Computed values

| formula | space group | system | theory | remark | result | experiment |
|---|---|---|---|---|---|---|
| t-ZrO₂ | - | interstitial Ta atom (Taᵢ) | r2SCAN with HSE06 band edges | a lower state may be missing; spin-orbit coupling matters here, and is left out; less sure for a partly filled d or f shell; the host's gap may be too narrow | trap level E_t − E_v (+3/+1) 3.61 eV; trap depth E_c − E_t (+3/+1) 2.10 eV | - |
| monoclinic As2Se3 | P21/c | Mo on As's site, on the 4e site with 3 Se neighbours at a mean 2.43 Å | HSE06 | a lower state may be missing; less sure for a partly filled d or f shell; a charge may not be stable | trap level E_t − E_v (+2/+1) 0.10 eV; trap depth E_c − E_t (+2/+1) 1.96 eV | - |
| 2H-WS₂ | - | Cu atom occupying a W lattice site (Cu(W)) | G0W0@r2SCAN + r2SCAN+rVV10 relaxation energies | less sure for a partly filled d or f shell; a lower state may be missing; not converged with the cell's size; not checked against measurements | trap level E_t − E_v (-1/-2) 1.16 eV | - |
| corundum (Al₂O₃) | - | interstitial Ir atom (Irᵢ), total magnetic moment 0 μB for q = -1 and 1 μB for q = -2 | r2SCAN | the same atoms are lower as another defect; this method missed its lab check | trap level E_t − E_v (-1/-2) 6.25 eV; trap depth E_c − E_t (-1/-2) 0.90 eV | - |
| baddeleyite-type hafnium dioxide | - | Tc on the Hf site, net spin 2 μB at charge -1 and 1 μB at charge -2 | HISS | this method missed its lab check | trap level E_t − E_v (-1/-2) 5.55 eV; trap depth E_c − E_t (-1/-2) 1.03 eV | - |
| Cu interstitial in a-TiSi₂O₆ | - | ensemble mean over amorphous models, lowest-energy site in each | DD-PBE0 on r2SCAN geometries | not checked against measurements; a learned potential made the glass | trap level E_t − E_v (+2/+1) 2.89 eV | - |
| 2H-WSe₂ | - | Au atom occupying a W lattice site (Au(W)) | HSE06 | spin-orbit coupling matters here, and is left out; less sure for a partly filled d or f shell; a charge may not be stable | trap level E_t − E_v (-1/-2) 1.32 eV; trap depth E_c − E_t (-1/-2) 0.19 eV | - |
| diamond cubic Si | - | Ga–Mn defect pair (Ga(Si)–Mnᵢ), lowest-energy configuration for each charge state | HSE06 | - | trap level E_t − E_v (+1/0) 0.88 eV; d(E_T − E_V)/dp, +1/0 level -21 meV/GPa; d(E_C − E_T)/dp, +1/0 level 3 meV/GPa | - |
| c-BN | - | interstitial Mo atom (Moᵢ) | HSE06 | a lower state may be missing; not converged with the cell's size; less sure for a partly filled d or f shell; the host's gap may be too narrow; this method missed its lab check | trap level E_t − E_v (+1/0) 2.24 eV; donor ionization energy (+1/0) 3.55 eV; trap level E_t − E_v (0/-2) 5.48 eV; trap depth E_c − E_t (0/-2) 0.31 eV | - |
| C | Fd3̄m | Mo substitutional (Mo(C)), total magnetic moment 1 μB for q = +1 and 2 μB for q = 0 | HISS | this method missed its lab check | trap level E_t − E_v (+1/0) 1.06 eV; donor ionization energy (+1/0) 4.96 eV | - |
| sinoite (Si₂N₂O) | - | N vacancy (V(N)), lowest-energy configuration for each charge state | DD-r2SCAN | the same atoms are lower as another defect; not checked against measurements | acceptor ionization energy (0/-1) 4.67 eV; d(E_T − E_V)/dp, 0/-1 level 21 meV/GPa; d(E_C − E_T)/dp, 0/-1 level 43 meV/GPa | - |
| zinc-blende AlAs | F-43m | interstitial H, in its lowest form at each charge | r2SCAN | not checked against measurements | trap level E_t − E_v (+1/-1) 0.81 eV; d(E_T − E_V)/dp, +1/-1 level -31 meV/GPa; d(E_C − E_T)/dp, +1/-1 level 12 meV/GPa | - |
| 4H-SiC | P63mc | interstitial W, net spin 1 μB at charge +1 and 0 μB at charge 0 | r2SCAN | this method missed its lab check | trap level E_t − E_v (+1/0) 1.57 eV; donor ionization energy (+1/0) 1.04 eV | - |
| β-Ga₂O₃ | C2/m | Sn atom occupying a Ga lattice site (Sn(Ga)), 4i site, CN = 6 (O), mean d = 2.00 Å | r2SCAN with HSE06 band edges + a hydrogenic model with r2SCAN's band mass | the host's gap may be too narrow; this method missed its lab check | trap level E_t − E_v (+1/0) 4.17 eV; donor ionization energy (+1/0) 0.03 eV | Ga2O3 (β, C2/m): defect level below the conduction band = 10 meV (for Sn, donor, activation energy) |
| Cu_Se in free-standing monolayer 2H-MoSe₂ | - | - | r2SCAN+rVV10 + spin-orbit coupling | such values missed their lab check | trap level E_t − E_v (+1/0) 0.28 eV; donor ionization energy (+1/0) 1.18 eV; vacuum-aligned ε(+1/0) -5.20 eV; acceptor ionization energy (0/-1) 1.14 eV; trap depth E_c − E_t (0/-1) 0.32 eV; vacuum-aligned ε(0/-1) -4.34 eV | - |
| alpha-quartz SiO₂ | - | As–H defect pair (As(Si)–Hᵢ), total magnetic moment 0 μB for q = 0 and 1 μB for q = -1 | DD-r2SCAN | it has rearranged away from the named sites; one charge is never the lowest (negative U) | acceptor ionization energy (0/-1) 8.96 eV; trap depth E_c − E_t (0/-1) 1.62 eV | - |